Calculated properties

Task: estimate the PBEsol+DMFT result for PtFe₂Mn in R3̄m, no. 166 (remark: not the ground state).
Answer: long-time d-shell moment in the paramagnet (maximum over sites) 3.398 μB and max. instantaneous d moment 3.607 μB

Task: estimate the PBEsol+DMFT result for IrNbTaTi in F4̄3m, no. 216.
Answer: long-time d-shell moment in the paramagnet (maximum over sites) 0.165 μB, max. instantaneous d moment 1.726 μB and m*/m_band 1.097